First-principles data

The (11-20) surface of Hf2Ta2C3 (R3m) (4.8 Å film) was studied in GGA-PBEsol, where its work function equals 3.72 eV.
Cr7Co (Im-3m) (well-separated dopants) was studied in mBEEF (remark: doubtful: it includes the strain energy of another functional's geometry), where its interaction energy of the pair (negative for attraction) equals 4.176 eV.
Within HSE, the (11-20) facet of Sc4PdZnGa2 (R-3m) (4.7 Å thick film) (remark: doubtful: it includes the strain energy of another functional's geometry) is found to have a surface energy of 1.35 J/m².
Mg4Cd3Hg3S2Se8 (Pm) was studied in M06-SX, where its onset of strong absorption (10 per μm) equals 2.821 eV, its reflectance at 589 nm equals 21.40 %, its refractive index at 589 nm equals 2.701, its extinction coefficient at 589 nm equals 0.222, its refractive index at 193 nm equals 2.519 and its extinction coefficient at 193 nm equals 1.368.